DFT results

* amorphous Si$_3$N$_4$ with NH$_2$ and NH surface densities of 4.3 and 4.3 nm⁻², respectively, C atom (bonded to H, O and 2 C) of intact adsorbed AlMe2(OiPr), adsorbed at an areal density of 0.86/nm²: PBEsol ΔSCF on r²SCAN+rVV10 geometries (remark: not checked against measurements; one small patch, and a learned potential made the glass; the surface is metastable, as it has a lower form) shift in carbon 1s binding energy from that of carbon bonded to H, O and 2 C in an isolated AlMe2(OiPr) molecule -1.74 eV
* hydroxylated monoclinic HfO2(-111), with 2.3 terminal OH and 2.3 bridging OH per nm², C atom (in C9H24HfN3O3; bonded to 2 H, N and C; one of 2 alike) of the adsorbed product of the step O-Hf(NEtMe)3* + O3 → O-Hf(NEtMe)2(NMeCHMe-OOOH)* (earlier: Hf(NEtMe)4 binds at O-H and loses NEtMe as HNEtMe), coverage 0.76 per nm²: PBEsol ΔSCF on r²SCAN+rVV10 geometries (remark: not checked against measurements; the product may have lower forms) C 1s CLS relative to C bonded to 2 H, one N and one C in an isolated Hf(NEtMe)4 molecule -0.10 eV
* pristine ($\bar{1}$11) facet of m-ZrO$_2$, C atom (bonded to O and Mo, and to O of the surface) of intact adsorbed Mo(CO)6, adsorbed at an areal density of 0.75/nm²: HSE06 ΔSCF on r²SCAN+rVV10 geometries (remark: not checked against measurements) core-level C 1s binding-energy shift (relative to C bonded to O and Mo in gaseous hexacarbonylmolybdenum) -1.48 eV
* OH/H-terminated Si(100)-(2×1) (one of each per dimer, all OH on the same side of the dimer row), C atom (bonded to 3 H and C; one of 2 alike) of intact adsorbed AlMe2(OiPr), adsorbed at an areal density of 0.85/nm²: r²SCAN ΔSCF on r²SCAN+rVV10 geometries (remark: not checked against measurements) chemical shift of the C 1s binding energy against C with 3 H and one C as neighbours in the free AlMe2(OiPr) molecule -1.32 eV, initial-state part of the C 1s shift (relative to C bonded to 3 H and C in gaseous AlMe2(OiPr)) -0.18 eV, final-state (screening) part of the C 1s shift (relative to C bonded to 3 H and C in gaseous AlMe2(OiPr)) -1.14 eV
* adsorbate-free Ru (0001) facet, C atom (in CH3; bonded to 3 H, and to 3 Ru of the surface) of reacted Pt(MeCp)Me3 (split into C2H6Pt (on Ru), C6H7 (on Ru) and CH3 (on Ru)), adsorbed at an areal density of 0.99/nm²: PBEsol ΔSCF on r²SCAN+rVV10 geometries (remark: not checked against measurements; other products may be lower) C 1s binding energy shift relative to C bonded to 3 H and Pt in gas-phase MeCpPtMe3, with the work function of the adsorbate-free surface added 0.08 eV
* bare RuAl(110) surface, C atom (in C4F3; bonded to 2 F and C) of reacted hexafluorobutadiene (split into 3 × F (on Al and Ru) and C4F3 (on Al and Ru)), adsorbed at an areal density of 1.00/nm²: PBEsol ΔSCF on r²SCAN+rVV10 geometries (remark: not checked against measurements; other products may be lower) chemical shift of the carbon 1s binding energy relative to C with 2 F and one C as neighbours in C$_4$F$_6$ vapour after adding the work function of the surface without adsorbate -3.12 eV
* 0.5 ML O(3-fold hollow)/Mo(110)-(2×1), C atom (bonded to 2 H, C and Ga; one of 3 alike) of intact adsorbed GaEt3, adsorbed at an areal density of 0.89/nm²: PBEsol ΔSCF on r²SCAN+rVV10 geometries (remark: not checked against measurements; at best metastable, as a reacted form is lower) core-level C 1s binding-energy shift (relative to C bonded to 2 H, C and Ga in gaseous GaEt3, after adding the adsorbate-free surface's work function) -1.36 eV
* hydroxylated α-cristobalite SiO$_2$(101) (single silanols, 4.9 OH/nm²), C atom (in C3H11HfO3Si; bonded to 3 H and Si; one of 3 alike) of the adsorbed product of the step Hf-O-H* + SiMe3(NMe2) → Hf-O-SiMe3* + HNMe2 (earlier: HfCl4 binds at O-H and loses Cl as HCl, then H2O replaces the grafted group's Cl with OH, releasing HCl (three times)), adsorbed at an areal density of 0.61/nm²: HSE06 ΔSCF on r²SCAN+rVV10 geometries (remark: not checked against measurements; the product may have lower forms) E$_B$(C 1s) − E$_B$(C 1s of C bonded to 3 H and one Si in SiMe3(NMe2) gas) -0.03 eV